CrGe$_2$Si$_2$W (Amm2), (010)-oriented surface, d$_{slab}$ = 9.1 Å by MACE-MPA-0 (machine-learned potential) → surface energy 1.38 J/m2
wurtzite gallium mononitride (P6$_3$mc), (10$\bar{1}$0)-oriented surface, d$_{slab}$ = 5.5 Å by DFT-PBE (remark: doubtful: it includes the strain energy of another functional's geometry) → surface energy 1.58 J/m2